When In3GaPSb3 in Cm is calculated with HSE06 hybrid DFT (remark: doubtful: it includes the strain energy of another functional's geometry), the heat of formation is -0.2 eV atom⁻¹.

We ran r2SCAN+SOC on ZnCu₅Au₄ in C2/m (remark: doubtful: it includes the strain energy of another functional's geometry) and found that its heat of formation is -0.1 eV atom⁻¹.

When Ru₅Mn₃Ta₄Hf₄ in P4̄3m is calculated with SevenNet-l3i5 (machine-learned potential), the heat of formation is -0.5 eV atom⁻¹.

When SnAuCu₆ in P6̄m2 is calculated with mBEEF (remark: doubtful: it includes the strain energy of another functional's geometry), the heat of formation is 0.0 eV atom⁻¹.

We ran DFT (PBEsol) on ordered Sc₂Te₀.₂₅S₀.₇₅ in I4mm and found that its heat of formation is -1.1 eV atom⁻¹.

When Cs2SnCl3Br in I4mm is calculated with PBEsol+D3 (remark: doubtful: it includes the strain energy of another functional's geometry), the heat of formation is -1.9 eV atom⁻¹.

When NbZrCN in P3m1 is calculated with DFT-LDA (remark: doubtful: it includes the strain energy of another functional's geometry), the heat of formation is -1.1 eV atom⁻¹.

We ran DFT-LDA on Ti4Ru3 in R-3 (remark: doubtful: it includes the strain energy of another functional's geometry) and found that its heat of formation is -0.7 eV atom⁻¹.

We ran r2SCAN+SOC on AlTi₄Sb in C2/m and found that its heat of formation is -0.4 eV atom⁻¹.

We ran DFT (PBEsol) on Mn2Te3 in P63/mcm and found that its heat of formation is -0.2 eV atom⁻¹.

We ran HSE06 hybrid DFT on Co₂Lu₂Y₂Mg₃ in P2/m and found that its heat of formation is 0.0 eV atom⁻¹.

When zirconium monosulfide in P4/nmm is calculated with rev-vdW-DF2 (remark: doubtful: it includes the strain energy of another functional's geometry), the heat of formation is -1.7 eV atom⁻¹.

As measured, IrO2 (P42/mnm) has a formation enthalpy of -241.5 kJ/mol (298 K). When rutile iridium dioxide is calculated with DFT (PBEsol), the heat of formation is -0.9 eV atom⁻¹.

We ran HSE06 hybrid DFT on iridium monoboride in Cmcm (remark: doubtful: it includes the strain energy of another functional's geometry) and found that its heat of formation is -0.3 eV atom⁻¹.

We ran DFT (PBEsol) on Cd₃Mg₂SeTe₄ in R3m and found that its heat of formation is -0.6 eV atom⁻¹.

When strontium pyroantimonate in Cmc2₁ is calculated with SevenNet-l3i5 (machine-learned potential), the heat of formation is -2.0 eV atom⁻¹.

We ran rVV10 on a two-dimensional (2D) nanosheet of Mo₃Ti₂S₁₀ in Cm (thickness 1 layer) and found that its heat of formation is -1.0 eV atom⁻¹.

We ran HSE06 hybrid DFT on Cu₄Ni₄Pd in I4/mmm (remark: doubtful: it includes the strain energy of another functional's geometry) and found that its heat of formation is 0.0 eV atom⁻¹.

When Ge2BiSb3Te8 in Pm is calculated with optB88-vdW (remark: doubtful: it includes the strain energy of another functional's geometry), the heat of formation is -0.1 eV atom⁻¹.

We ran r2SCAN+D3(BJ) on Mo₃TeSSe₄ in Cm and found that its heat of formation is -0.7 eV atom⁻¹.

When V2MnBr6 in C2/m is calculated with r2SCAN meta-GGA (remark: not the ground state; doubtful: it includes the strain energy of another functional's geometry), the heat of formation is -1.4 eV atom⁻¹.

When RhFeBaAs₂ in I4̄m2 is calculated with DFT (PBEsol), the heat of formation is -0.7 eV atom⁻¹.

We ran HSE06 hybrid DFT on Ru₂NaKO₆ in C2/c (remark: not the ground state; doubtful: it includes the strain energy of another functional's geometry) and found that its heat of formation is -1.2 eV atom⁻¹.

We ran r2SCAN meta-GGA on Al₃CuInMg₂Ge₂ in Amm2 and found that its heat of formation is -0.1 eV atom⁻¹.

When GaPdY₂ in P4/mmm is calculated with DFT (PBEsol), the heat of formation is -0.8 eV atom⁻¹.

When Ga3BN2P2 in P3m1 is calculated with DFT (PBEsol), the heat of formation is -0.3 eV atom⁻¹.

We ran HSE06 hybrid DFT on In₂SbAsS₆Se₂ in P1 and found that its heat of formation is -0.3 eV atom⁻¹.

We ran SevenNet-0 (machine-learned potential) on Ni₄PtNb in F4̄3m and found that its heat of formation is -0.3 eV atom⁻¹.

We ran MACE-MPA-0 (machine-learned potential) on Al₃Ga₂SbP₄ in Cm and found that its heat of formation is -0.5 eV atom⁻¹.

When Ag₂KPSe₄ in I4̄2m is calculated with r2SCAN+rVV10, the heat of formation is -0.5 eV atom⁻¹.

We ran r2SCAN+SOC on ordered Ba₀.₅Sr₀.₂₅Ca₀.₂₅ in F4̄3m and found that its heat of formation is 0.0 eV atom⁻¹.

When CoVSi in Pnma is calculated with TPSS (remark: doubtful: it includes the strain energy of another functional's geometry), the heat of formation is -0.6 eV atom⁻¹.